Task: estimate the rev-vdW-DF2 result for SiTe (space group Cmc21) ((010)-plane biaxial strain: -3%, cell clamped out of plane).
Answer: lowest optical phonon at the zone centre (negative if imaginary) 62.51 cm⁻¹

Task: estimate the DFT-LDA result for Pd2AgZn (space group P4/mmm).
Answer: lowest optical phonon at the zone centre (negative if imaginary) 121.5 cm⁻¹